Calculated properties

According to r2SCAN, Lu2Hf2N [P-3m1] has a ΔE_f of -0.70 eV per atom.
According to r2SCAN, RbTiO3 [P-1] has a ΔE_f of -2.57 eV per atom.
At the revTPSS level, NbNi2 [Immm] shows a ΔE_f of -0.23 eV per atom.
At the rev-vdW-DF2 level, CaZnPbAs2 [P-3m1] shows a ΔE_f of -0.61 eV per atom.